{"compound": "GaAlNP", "space_group": "Pc, monoclinic", "system": "superlattice with 2/2 periodicity", "method": "DFT-LDA", "remark": "doubtful: it includes the strain energy of another functional's geometry", "energy of formation [eV per atom]": -0.64}
{"compound": "Sn2Pd2Ni2AuAg", "space_group": "P3m1, trigonal", "system": "superlattice with 2/2 periodicity", "method": "DFT (PBEsol)", "energy of formation [eV per atom]": -0.02}
{"compound": "In2Ga2P2SbAs", "space_group": "P3m1", "system": "2 + 2 superlattice", "method": "PET-MAD-S 1.6 (machine-learned potential)", "energy of formation [eV per atom]": -0.30}
{"compound": "gallium aluminum selenide (GaAlSe3)", "space_group": "Cc, monoclinic", "method": "DFT-LDA", "remark": "doubtful: it includes the strain energy of another functional's geometry", "energy of formation [eV per atom]": -0.64}
{"compound": "Ta-Mo-W-Co compound Ta4MoWCo2", "space_group": "P4/nmm, tetragonal", "system": "superlattice with 2/2 periodicity", "method": "MACE-MPA-0 (machine-learned potential)", "energy of formation [eV per atom]": -0.11}
{"compound": "3R-MoSSe", "method": "PET-MAD-S 1.6+D3(BJ) (machine-learned potential)", "energy of formation [eV per atom]": -0.91}
{"compound": "rock-salt CsBr", "space_group": "Fm-3m", "method": "PET-OMAD-S (machine-learned potential)", "energy of formation [eV per atom]": -1.89, "lab value": "CsBr (Pm-3m): formation enthalpy = -395 kJ/mol (298 K)"}
{"compound": "tungsten sulfide (WS2)", "system": "atomically thin sheet", "method": "PBE+D3(BJ)", "energy of formation [eV per atom]": -0.85}
{"compound": "silver aluminum indium telluride (Ag2AlInTe4)", "space_group": "I-4, tetragonal", "system": "superlattice with 1/1 periodicity", "method": "DFT (PBE)", "remark": "doubtful: it includes the strain energy of another functional's geometry", "energy of formation [eV per atom]": -0.31}
{"compound": "Th-Zn compound ThZn2", "space_group": "P6/mmm, hexagonal", "method": "DFT-LDA", "remark": "doubtful: it includes the strain energy of another functional's geometry", "energy of formation [eV per atom]": -0.24}
{"compound": "TlYOSe", "space_group": "Pmm2, orthorhombic", "method": "MACE-MPA-0 (machine-learned potential)", "energy of formation [eV per atom]": -1.72}
{"compound": "tin zirconium ruthenium oxide (Sn2ZrRuO6)", "space_group": "R3m, rhombohedral", "method": "DFT-LDA", "remark": "doubtful: it includes the strain energy of another functional's geometry", "energy of formation [eV per atom]": -2.03}
{"compound": "PbSnGeSi", "space_group": "Pmm2, orthorhombic", "system": "superlattice with 1/1 periodicity", "method": "DFT (PBE)", "remark": "doubtful: it includes the strain energy of another functional's geometry", "energy of formation [eV per atom]": 0.24}
{"compound": "SnSiGe2", "space_group": "P3m1", "method": "DFT (PBE)", "remark": "doubtful: it includes the strain energy of another functional's geometry", "energy of formation [eV per atom]": 0.11}
{"compound": "Mn-Ni-Al-Zn compound MnNi3Al2Zn2", "space_group": "P4mm, tetragonal", "system": "superlattice with 2/2 periodicity", "method": "DFT (r2SCAN)", "remark": "doubtful: it includes the strain energy of another functional's geometry", "energy of formation [eV per atom]": -0.40}
{"compound": "Ni-Sn compound Ni7Sn4", "space_group": "P-6m2, hexagonal", "method": "MACE-MPA-0 (machine-learned potential)", "energy of formation [eV per atom]": -0.18}